Calculated properties

Crystal, System, Functional, Surface energy per unit area [J m-2]
beta1-trinickel silicide, "(111) surface plane, terminated by Ni3Si over Ni3Si", DFT (r2SCAN), 2.17